Within DD-r2SCAN, a vacancy of Ga in wurtzite GaN in P63mc (in its lowest form at each charge) (remark: the spin is unsure; not checked against measurements) is found to have a relaxation volume (charge +1, Fermi level at the valence band top) of 6.5 Å³, a relaxation volume (charge +1, Fermi level at the conduction band bottom) of 12.5 Å³, a slope of the formation energy with tensile biaxial strain in the (001) plane (charge +1, Fermi level at the valence band top) of -148 meV/% and a slope of the formation energy with tensile strain under uniaxial stress along [100] (charge +1, Fermi level at the valence band top) of -50 meV/%.

Within r2SCAN-D4//ωB97X-D3(BJ), the gas-phase dissociation Zn(nPr) → Zn + nPr (remark: not checked against measurements) is found to have a bond dissociation energy at 0 K of 0.52 eV.

Within RPBE//rev-vdW-DF2, the reaction Ni(EtCp)* → Ni(cyclo[C(CHCH3)CHCHCHCH])* + H* on Ni(111) is found to have an activation barrier from the adsorbed reactant of 1.08 eV.

Within r2SCAN+rVV10, single gallium atom on free-standing graphene with a triple vacancy (remark: not checked against measurements; the path didn't fully converge; leaving the opening costs more) is found to have a barrier to pass through the sheet from its deepest site of 2.03 eV.

Within TASK on r2SCAN geometries, ZnO (hexagonal, P63mc) with 6.25% Sc occupancy on the Zn site (2.6×10²¹ cm⁻³) (periodic array of neutral dopants, at the undoped r2SCAN lattice, no spin-orbit coupling) (remark: not checked against measurements) is found to have a shift on doping of the lowest level into which the valence band edge splits of -0.618 eV, a spectral weight of the lowest level into which the valence band edge splits of 9 %, a shift on doping of the second-lowest level into which the valence band edge splits of -0.002 eV and a spectral weight of the second-lowest level into which the valence band edge splits of 75 %.

Within r2SCAN on HSE06 geometries, the O_C-B_C associate in 4H-SiC (4H polytype, charge 0, spin 1/2, on the hexagonal site of C and the quasi-cubic site of C, about Cs symmetry, nucleus: Si with 4 C at 1.86 to 1.90 Å, 3.09 Å from the atom with the most spin, mean of 2 alike) is found to have a net spin on the atom (in its Voronoi cell) of 0.010 electrons.

Within optB88-vdW//rev-vdW-DF2, the elementary step Ir(CH2CCH2)* → Ir* + CH2CCH2* on the Si termination of IrSi(011) (cell with b < a < c) (remark: this method puts whole depositions too far uphill) is found to have a reaction energy (each species adsorbed separately) of 0.61 eV.

Within B2GP-PLYP-D3(BJ)//ωB97X-D3(BJ), the gas-phase dissociative ionization e⁻ + MnCl(CO)2 → MnCl(CO)⁺ + CO + 2 e⁻ (remark: not checked against measurements; spin-contaminated) is found to have a thermochemical threshold energy at 0 K of 7.51 eV.

Within harmonic transition-state theory on RPBE//rev-vdW-DF2, the reaction CH3C* → CH3* + C* on Si-terminated tetragonal WSi2(112) is found to have a log10 of the forward rate constant in s⁻¹ (200 °C) of -10.1, a log10 of the forward rate constant in s⁻¹ (300 °C) of -5.9 and a log10 of the forward rate constant in s⁻¹ (400 °C) of -3.0.

A P_Hf center in monoclinic HfO2 (net spin 1 μB at charge 0 and 0 μB at charge -1) was studied in DFT-r2SCAN (remark: one charge is never the lowest (negative U); such barriers missed their lab check, and real ones can be far lower), where its classical capture barrier from the configuration-coordinate curves (electron capture at charge 0) equals 0.35 eV and its Marcus capture barrier (electron capture at charge 0) equals 0.40 eV.

Within B3LYP-D4/C-PCM, the third transition state in the aqueous cleavage of the Si-O bond of SiF3-OSiH3 (a cluster model of SiO2) by water (helped by H2SO4) (3 further explicit waters, etchant at 1 mol/L, its parts already together, associative path; at this point: H transfer) is found to have a Si-O distance (bond to the leaving group) of 1.824 Å and a magnitude of the imaginary frequency of 410 cm-1.

Within HISS, one N atom replacing one O atom in amorphous In-Ga-Zn oxide (In:Ga:Zn atomic ratio 1:2:1) (at an O site originally bonded to Ga at 1.84 Å, Zn at 1.88 Å, Ga at 1.88 Å) (remark: a learned potential made the glass; not checked against measurements, and a related check on crystals missed; a single hole may be bound too weakly; one site in one model; may include the glass's own relaxation) is found to have an effective correlation energy U of -0.31 eV.

Within ωB97M-V//ωB97X-D3(BJ), the gas-phase dissociation HfCl(OMe)3⁻ → HfCl(OMe)2⁻ + OCH3 (remark: not checked against measurements; the ion is at best metastable; a dipole-bound anion wouldn't show in this basis) is found to have a dissociation energy at 0 K of 4.25 eV.

monoclinic (P21/c) ZrO2 with Ge on 6.25% of the cation sites and uncompensated vacancies on 3.12% of the O sites (stress-free, one quasi-random Zr30Ge2O62 cell) was studied in DFT (LDA) (remark: not checked against measurements), where its energy relative to the polar Pca21 phase equals -24.8 meV per formula unit.

Within scalar-relativistic r2SCAN, an isolated pair of neutral V and W atoms (lowest electronic state found, spin-unrestricted) is found to have a net number of unpaired spins (0.3 Å apart) of 3, a net number of unpaired spins (0.35 Å apart) of 3, a net number of unpaired spins (0.4 Å apart) of 1, a net number of unpaired spins (0.45 Å apart) of 1, a net number of unpaired spins (0.5 Å apart) of 1 and a net number of unpaired spins (0.6 Å apart) of 1.

Interstitial Mo in rutile TiO2 in P42/mnm was studied in DD-RSH-CAM (remark: a lower state may be missing; the guest may have taken a host atom's site; less sure for a partly filled d or f shell; an unsure finite-size correction; this method missed its lab check), where its transition level above valence band (+6/+5) equals 2.50 eV and its transition level below conduction band (+6/+5) equals 1.58 eV.

Within DFT-r2SCAN, interstitial Cl in rutile GeO2 in P42/mnm (in the lowest form on its migration path) (remark: a rival form or path lies close; not checked against measurements) is found to have a relaxation volume (charge +1, Fermi level at the valence band top) of 22.7 Å³ and a relaxation volume (charge +1, Fermi level at the conduction band bottom) of 31.0 Å³.

Within scalar-relativistic r2SCAN, an isolated neutral S–Ar atom pair (lowest electronic state found, relative to the separate atoms) (remark: not checked against measurements) is found to have an interaction energy (1 Å apart) of 82.13 eV, an interaction energy (1.1 Å apart) of 52.03 eV, an interaction energy (1.2 Å apart) of 32.87 eV, an interaction energy (1.3 Å apart) of 20.80 eV, an interaction energy (1.4 Å apart) of 13.23 eV and an interaction energy (1.5 Å apart) of 8.504 eV.

the gas-phase reaction AlCl3 → AlCl2 + Cl was studied in RPBE//PBE0-D3(BJ) (remark: not checked against measurements), where its reaction enthalpy at 298 K equals 439.5 kJ/mol.

The H_i-F_O associate in Si2N2O in Cmc21, no. 36 (charge -1, spin 1/2, about Cs symmetry) was studied in DD-PBE0 on HSE06 geometries (remark: this charge is never the stable one), where its net spin on all the F atoms equals 0.07 electrons, its net spin on all the H atoms equals 0.19 electrons, its net spin on all the N atoms equals 0.16 electrons, its net spin on all the O atoms equals 0.04 electrons and its net spin on all the Si atoms equals 0.53 electrons.

Within DFT-r2SCAN, a Ga atom (bonded to 4 O at 1.80 to 1.88 Å) in amorphous In-Ga-Zn oxide (In:Ga:Zn = 1:1:2) (defect-free, quenched sample 4) (remark: such values missed their lab check; a learned potential made the glass) is found to have a quadrupole coupling C_Q of ⁷¹Ga of -13.7 MHz and a field-gradient asymmetry η of 0.83.

Within HSE06 on r2SCAN geometries, a Ga atom (bonded to 4 O at 1.81 to 1.87 Å) in amorphous In-Ga-Zn-O (In:Ga:Zn = 1:3:2) (defect-free, quenched sample 2) (remark: such values missed their lab check; a learned potential made the glass) is found to have a quadrupole coupling C_Q of ⁷¹Ga of 14.9 MHz.

Within RPBE on r2SCAN+rVV10 geometries, one W atom adsorbed on 2% biaxially tensile-strained free-standing monolayer h-BN with a single B vacancy (remark: not checked against measurements; assumes that the spin changes freely; leaving the opening costs more) is found to have a barrier to pass through the sheet from where it lands of 1.22 eV.

An H atom (neighbours Zn at 1.66 Å (which has 3 O), In at 1.94 Å (4 O); nearest O at 2.48 and 2.60 Å) at an O vacancy holding one H (charge -1; as H on metal; the missing O was bonded to 1 In and 3 Zn; nearest metals Zn at 1.9 Å, Zn at 2.0 Å, Zn at 2.1 Å, In at 2.1 Å and Zn at 3.0 Å) in amorphous In-Zn oxide (In:Zn = 1:3) was studied in LAK on r2SCAN geometries (remark: such values missed their lab check, which had only other elements; a learned potential made the glass; it may ionize in a larger cell; metals trap two of the electrons, and in HSE06 such forms are almost never as stable as charge +1), where its quadrupole coupling C_Q of ²H equals 0.060 MHz and its field-gradient asymmetry η equals 0.27.

an S vacancy with added 2 F near the interface of amorphous SiO2 on monolayer MoS2 (1.5 Å into the monolayer MoS2 from interface 1) was studied in HSE06+D3(BJ) (remark: one site in one model; one charge is only metastable; the defect moves or rebonds away from this site; includes a wider rearrangement of the stack; this method missed its lab check), where its transition level above valence band of monolayer MoS2 (-1/-2) equals 2.27 eV.

An O atom (bonded to 4 In; 3.62 Å from the defect) at an O vacancy holding one H (charge -1; as H on metal; the missing O was bonded to 3 In and 1 Zn; nearest metals In at 1.7 Å, Zn at 2.1 Å, In at 2.5 Å, In at 2.6 Å and In at 3.4 Å) in amorphous In-Ga-Zn-O (In:Ga:Zn = 5:1:3) was studied in DFT-r2SCAN (remark: not checked against measurements; a learned potential made the glass; it may ionize in a larger cell; metals trap two of the electrons, and in HSE06 such forms are almost never as stable as charge +1; without the cell's charged background, about 0.2 eV higher per unit of positive charge; with the core hole its sign may differ), where its initial-state O 1s binding-energy shift (relative to its element's mean in the defect-free film) equals 0.49 eV and its initial-state O 1s binding-energy shift (relative to the same atom without the defect) equals -0.02 eV.

Within RPBE//rev-vdW-DF2, SiH2F* dissociation to SiHF* and H* on Mo/Si-terminated t-MoSi2(110) (remark: not checked against measurements) is found to have a reaction energy (each species adsorbed separately) of 0.00 eV.

An H atom (neighbours Zn at 1.70 Å (which has 4 O), In at 1.96 Å (4 O); nearest O at 2.17 and 2.39 Å) at interstitial H (charge 0; as H on metal; nearest metals Zn at 1.7 Å, In at 2.0 Å, Zn at 2.3 Å, In at 2.8 Å and In at 2.9 Å) in amorphous In-Zn mixed oxide with a molar In-to-Zn ratio of 1:2 was studied in HSE06 on r2SCAN geometries (remark: a learned potential made the glass; the structure isn't a minimum in HSE06; this form is never the stable one in HSE06), where its isotropic ¹H hyperfine coupling equals 689 MHz, its principal ¹H hyperfine value (smallest in size) equals 687 MHz, its principal ¹H hyperfine value (middle in size) equals 688 MHz and its principal ¹H hyperfine value (largest in size) equals 693 MHz.

Within PBE0-D3(BJ)/SMD//B3LYP-D4, B–O bond cleavage in the borosilicate glass cluster model [B(OH)F2-OSiH3]⁻ by OH⁻ in aqueous solution (3 further explicit waters, etchant at 1 mol/L, dissociative path) (remark: this method missed its lab check; the change with temperature is unreliable; continuum solvation is poor at so high a charge) is found to have a log10 of the Eyring rate per bond in s⁻¹ (80 °C, 1 mol/L of etchant) of -2.1.

thermal ALD of Rh on Rh(111) from RhCp(CO)2, then NH3 (doses: 10 Pa for 2 s then 100 Pa for 10 s, with 5 s purges) was studied in a mean-field microkinetic model on rev-vdW-DF2 (worse than guessing on published processes) (remark: this model missed its lab check; the model has no sink for the precursor's carbon, so any that stays limits growth; no growth of Rh, with solid C favoured; that may be false, as this functional puts deposition too far uphill; not yet steady), where its net Rh growth per cycle (100 °C) equals 0.021 atoms/nm².

the gas-phase reaction TeH(NHtBu) → TeH + NHtBu was studied in a collision-limit estimate on ωB97M(2)//PBE0-D3(BJ) (remark: not checked against measurements; spin-orbit coupling is treated only roughly), where its log10 of an upper bound on the high-pressure rate constant in s⁻¹ (200 °C) equals -4.1, its log10 of an upper bound on the high-pressure rate constant in s⁻¹ (300 °C) equals -0.2 and its log10 of an upper bound on the high-pressure rate constant in s⁻¹ (400 °C) equals 2.5.

gaseous MoF3 was studied in ωB97M(2)//PBE0-D3(BJ), where its energy of the broken-symmetry doublet relative to the quartet equals 64.7 kJ/mol.